Calculated properties

rev-vdW-DF2 run on SiH2I on CoSi(100) with mixed Co/Si termination and an iPr-dad precoverage of 0.6 per nm², 1.56 nm² cell, iPr-dad: 1,4-diisopropyl-1,4-diazabutadiene finished: r(Si–I) within the adsorbate = 2.79 angstrom